Calculated properties

| Crystal | Symmetry | Theory | Average volume per atom [Å³/atom] |
|---|---|---|---|
| PdTeSe | Pmn21 | PET-MAD-S 1.6 (machine-learned potential) | 23.6 |